Simulation summary

At the DFT-r2SCAN level, TiW4Si3C8 [P3m1] shows a ρ of 8.354 g/cm³, a mean nearest-neighbour distance of 1.951 angstrom, a lattice parameter a of 3.141 angstrom, a unit-cell edge length c of 22.42 angstrom and an average of the 4 shortest interatomic distances from the Ti site of 2.016 angstrom.